Calculated properties

Crystal & System & Theory & Distance between the tantalum and fluorine atoms [angstrom] & Ta(center)–Cl(ligand) distance [angstrom] & Angle between two Ta–Cl bonds [deg] & Narrowest Cl–Ta–F angle [deg] & Widest angle at tantalum between Ta–Cl and Ta–F bonds [deg] \\
\hline
gaseous TaFCl2⁻ & doublet, anion of: dichlorofluorotantalum & ωB97X-D3(BJ) & 1.882 & 2.354 & 108 & 124 & 129 \\